DFT results

| Compound | Symmetry | Theory | Remark | Result |
|---|---|---|---|---|
| ordered AgInS₀.₅Te₀.₅Se | C2 | HSE06 | - | modulus of rigidity (Hill average) 15.61 GPa; polycrystalline Young's modulus (Hill) 42.12 GPa; mixing enthalpy with respect to C2 Ag<sub>2</sub>In<sub>2</sub>STe<sub>3</sub> and C2 Ag<sub>2</sub>In<sub>2</sub>SSe<sub>3</sub> 3.736 meV atom⁻¹; Poisson's ratio ν<sub>H</sub> in the Hill approximation 0.349; longitudinal wave speed c<sub>L</sub> in a polycrystal 3.498 km/s; speed of sound (shear waves, polycrystal) 1.682 km/s |
| Na5HCl4 | C2/m | SevenNet-0+D3(BJ) (machine-learned potential) | - | modulus of rigidity (Hill average) 15.69 GPa; polycrystalline Young's modulus (Hill) 39.39 GPa; Γ-point frequency of the computational cell's topmost phonon branch 692.0 1/cm; Poisson's ratio ν<sub>H</sub> in the Hill approximation 0.255; longitudinal wave speed c<sub>L</sub> in a polycrystal 4.786 km/s; speed of sound (shear waves, polycrystal) 2.745 km/s |
| TaPtCu<sub>4</sub> | F-43m | PBEsol | - | modulus of rigidity (Hill average) 99.84 GPa; polycrystalline Young's modulus (Hill) 260.6 GPa; stiffness matrix element C11 353.5 GPa; stiffness matrix element C12 157.8 GPa; stiffness matrix element C44 101.2 GPa; Poisson's ratio ν<sub>H</sub> in the Hill approximation 0.305 |
| Hf2TiPd2Ni2As4 | Pm | PET-OMat-S (machine-learned potential) | - | modulus of rigidity (Hill average) 55.35 GPa; polycrystalline Young's modulus (Hill) 145.2 GPa; Γ-point frequency of the computational cell's topmost phonon branch 278.1 1/cm; Poisson's ratio ν<sub>H</sub> in the Hill approximation 0.312; longitudinal wave speed c<sub>L</sub> in a polycrystal 4.655 km/s; speed of sound (shear waves, polycrystal) 2.434 km/s |
| Ta<sub>3</sub>TiCu<sub>6</sub>Ga<sub>2</sub> | Cm | PET-OMat-S (machine-learned potential) | - | modulus of rigidity (Hill average) 54.33 GPa; polycrystalline Young's modulus (Hill) 144.0 GPa; Γ-point frequency of the computational cell's topmost phonon branch 255.2 1/cm; mixing enthalpy with respect to Cmmm Ti<sub>2</sub>Cu<sub>3</sub>Ga and Cmmm Ta<sub>2</sub>Cu<sub>3</sub>Ga 6.099 meV atom⁻¹; Poisson's ratio ν<sub>H</sub> in the Hill approximation 0.325; longitudinal wave speed c<sub>L</sub> in a polycrystal 4.460 km/s |
| NbPt<sub>6</sub>Ni<sub>2</sub> | C2/m | MACE-MPA-0 (machine-learned potential) | - | modulus of rigidity (Hill average) 79.90 GPa; polycrystalline Young's modulus (Hill) 216.0 GPa; Poisson's ratio ν<sub>H</sub> in the Hill approximation 0.351; longitudinal wave speed c<sub>L</sub> in a polycrystal 4.517 km/s; speed of sound (shear waves, polycrystal) 2.161 km/s; Debye temperature from elastic wave velocities 294.1 K |
| RbAgO<sub>2</sub> | Cmcm | MACE-MPA-0 (machine-learned potential) | - | modulus of rigidity (Hill average) 14.99 GPa; polycrystalline Young's modulus (Hill) 39.16 GPa; Poisson's ratio ν<sub>H</sub> in the Hill approximation 0.306; longitudinal wave speed c<sub>L</sub> in a polycrystal 3.552 km/s; speed of sound (shear waves, polycrystal) 1.877 km/s; Debye temperature from elastic wave velocities 223.0 K |
| FrAgSnCl<sub>6</sub> | P312 | PBEsol | - | modulus of rigidity (Hill average) 4.19 GPa; polycrystalline Young's modulus (Hill) 11.48 GPa; stiffness matrix element C11 23.47 GPa; stiffness matrix element C12 15.27 GPa; stiffness matrix element C13 10.09 GPa; stiffness matrix element C33 17.29 GPa |
| Co2Cu4AgAl | Pmm2 | MACE-MPA-0 (machine-learned potential) | - | modulus of rigidity (Hill average) 41.71 GPa; polycrystalline Young's modulus (Hill) 113.0 GPa; Γ-point frequency of the computational cell's topmost phonon branch 260.8 1/cm; Poisson's ratio ν<sub>H</sub> in the Hill approximation 0.355; longitudinal wave speed c<sub>L</sub> in a polycrystal 4.715 km/s; speed of sound (shear waves, polycrystal) 2.236 km/s |
| CuHgInTe3 | Cm | PBEsol | - | modulus of rigidity (Hill average) 18.01 GPa; polycrystalline Young's modulus (Hill) 47.96 GPa; Poisson's ratio ν<sub>H</sub> in the Hill approximation 0.331; longitudinal wave speed c<sub>L</sub> in a polycrystal 3.247 km/s; speed of sound (shear waves, polycrystal) 1.631 km/s; Debye temperature from elastic wave velocities 173.1 K |
| La5PtZn4 | P4/mmm | PET-OMat-S (machine-learned potential) | - | modulus of rigidity (Hill average) 15.57 GPa; polycrystalline Young's modulus (Hill) 42.27 GPa; stiffness matrix element C11 68.97 GPa; stiffness matrix element C12 43.25 GPa; stiffness matrix element C13 41.02 GPa; stiffness matrix element C33 58.17 GPa |
| Y2Sc4InGaC2 | I4/mmm | HSE06 | doubtful: differences from other cells or methods may come from unequal k-meshes, smearings or other settings | modulus of rigidity (Hill average) 84.90 GPa; polycrystalline Young's modulus (Hill) 197.7 GPa |
| LiFeSn<sub>2</sub>O<sub>6</sub> | R3 | SevenNet-0 (machine-learned potential) | - | modulus of rigidity (Hill average) 62.53 GPa; polycrystalline Young's modulus (Hill) 160.6 GPa; stiffness matrix element C11 215.2 GPa; stiffness matrix element C12 90.92 GPa; stiffness matrix element C13 79.39 GPa; stiffness matrix element C33 190.9 GPa |
| antiperovskite Sr<sub>3</sub>NSb | - | PET-MAD-S 1.6 (machine-learned potential) | - | modulus of rigidity (Hill average) 38.14 GPa; polycrystalline Young's modulus (Hill) 91.52 GPa; stiffness matrix element C11 104.8 GPa; stiffness matrix element C12 23.78 GPa; stiffness matrix element C44 36.62 GPa; Poisson's ratio ν<sub>H</sub> in the Hill approximation 0.200 |
| CaRh<sub>3</sub>Ge<sub>2</sub> | P6/mmm | HSEsol | - | modulus of rigidity (Hill average) 89.38 GPa; polycrystalline Young's modulus (Hill) 226.9 GPa; stiffness matrix element C11 250.7 GPa; stiffness matrix element C12 79.42 GPa; stiffness matrix element C13 125.1 GPa; stiffness matrix element C33 358.9 GPa |
| CsTiTeSe | Cc | r²SCAN | - | modulus of rigidity (Hill average) 5.59 GPa; polycrystalline Young's modulus (Hill) 14.66 GPa; largest atomic spin magnetic moment 0.882 μB; mixing enthalpy with respect to C2/c CsTiTe<sub>2</sub> and C2/c CsTiSe<sub>2</sub> 3.381 meV atom⁻¹; Poisson's ratio ν<sub>H</sub> in the Hill approximation 0.312; longitudinal wave speed c<sub>L</sub> in a polycrystal 2.245 km/s |
| GaB<sub>2</sub>As<sub>3</sub> | Cm | PBEsol | doubtful: it relaxed to a cell whose proportions differ from the given one's by over 8% | modulus of rigidity (Hill average) 83.95 GPa; polycrystalline Young's modulus (Hill) 200.6 GPa; Poisson's ratio ν<sub>H</sub> in the Hill approximation 0.195; longitudinal wave speed c<sub>L</sub> in a polycrystal 6.410 km/s; speed of sound (shear waves, polycrystal) 3.947 km/s; Debye temperature from elastic wave velocities 512.0 K |
| Pb<sub>4</sub>Cd<sub>3</sub>SeTe<sub>6</sub> | C2/m | PBEsol | - | modulus of rigidity (Hill average) 22.08 GPa; polycrystalline Young's modulus (Hill) 57.71 GPa; Poisson's ratio ν<sub>H</sub> in the Hill approximation 0.307 |
| In<sub>2</sub>Ga<sub>2</sub>S<sub>3</sub>Se | Cm | SevenNet-0+D3(BJ) (machine-learned potential) | - | modulus of rigidity (Hill average) 13.64 GPa; polycrystalline Young's modulus (Hill) 35.87 GPa; Poisson's ratio ν<sub>H</sub> in the Hill approximation 0.315 |
| Ca<sub>3</sub>Bi<sub>3</sub>As<sub>2</sub>PS<sub>3</sub> | Cm | HSE06 | - | modulus of rigidity (Hill average) 34.31 GPa; polycrystalline Young's modulus (Hill) 84.87 GPa; Poisson's ratio ν<sub>H</sub> in the Hill approximation 0.237; longitudinal wave speed c<sub>L</sub> in a polycrystal 4.225 km/s; speed of sound (shear waves, polycrystal) 2.482 km/s; Debye temperature from elastic wave velocities 278.5 K |
| MgCdSeTe | R3m | r²SCAN | - | modulus of rigidity (Hill average) 15.41 GPa; polycrystalline Young's modulus (Hill) 41.35 GPa; stiffness matrix element C11 69.89 GPa; stiffness matrix element C12 33.69 GPa; stiffness matrix element C13 28.44 GPa; stiffness matrix element C33 71.57 GPa |
| BaSrCa<sub>4</sub>O<sub>6</sub> | C2/m | MACE-MPA-0 (machine-learned potential) | - | modulus of rigidity (Hill average) 56.85 GPa; polycrystalline Young's modulus (Hill) 140.7 GPa; Γ-point frequency of the computational cell's topmost phonon branch 467.1 1/cm; mixing enthalpy with respect to P-3m1 SrCa<sub>2</sub>O<sub>3</sub> and P-3m1 BaCa<sub>2</sub>O<sub>3</sub> 9.155 meV atom⁻¹; Poisson's ratio ν<sub>H</sub> in the Hill approximation 0.238; longitudinal wave speed c<sub>L</sub> in a polycrystal 6.285 km/s |
| ZrTaAu<sub>8</sub> | Cmmm | PET-OMAD-S (machine-learned potential) | - | modulus of rigidity (Hill average) 29.01 GPa; polycrystalline Young's modulus (Hill) 82.08 GPa; Γ-point frequency of the computational cell's topmost phonon branch 206.3 1/cm; Poisson's ratio ν<sub>H</sub> in the Hill approximation 0.415; longitudinal wave speed c<sub>L</sub> in a polycrystal 3.358 km/s; speed of sound (shear waves, polycrystal) 1.281 km/s |
| Li<sub>2</sub>YLuS<sub>4</sub> | I-4m2 | optB88-vdW | - | modulus of rigidity (Hill average) 41.66 GPa; polycrystalline Young's modulus (Hill) 101.3 GPa; Γ-point frequency of the computational cell's topmost phonon branch 301.6 1/cm; Poisson's ratio ν<sub>H</sub> in the Hill approximation 0.215; longitudinal wave speed c<sub>L</sub> in a polycrystal 5.224 km/s; speed of sound (shear waves, polycrystal) 3.146 km/s |